Calculations on a Zn atom (bonded to 4 O; 2.43 Å from the defect) at an O vacancy holding one H (charge -1; as H on metal; the missing O was bonded to 1 In, 1 Ga and 2 Zn; nearest metals Zn at 1.6 Å, In at 1.6 Å, Zn at 2.1 Å, Zn at 2.4 Å and Ga at 2.9 Å) in a-InGaZnO (In:Ga:Zn = 1:1:4) with r2SCAN (remark: such values missed their lab check; a learned potential made the glass; it may ionize in a larger cell; metals trap two of the electrons, and in HSE06 such forms are almost never as stable as charge +1) yield a QCC C_Q for Zn-67 of 31.5 MHz and an EFG asymmetry parameter η of 0.55.

Calculations on a Zn atom (bonded to 3 O; to 4 O without the defect; 1.74 Å from the defect) at an O vacancy (charge 0; the missing O was bonded to 2 In and 2 Zn; nearest metals Zn at 1.7 Å, In at 1.8 Å, In at 2.0 Å, Zn at 2.4 Å and Zn at 3.1 Å) in a-InGaZnO (In:Ga:Zn = 5:1:6) with LAK on r2SCAN geometries (remark: such values missed their lab check; a learned potential made the glass; the sign means little, as η is near 1) yield a QCC C_Q for Zn-67 of -9.5 MHz.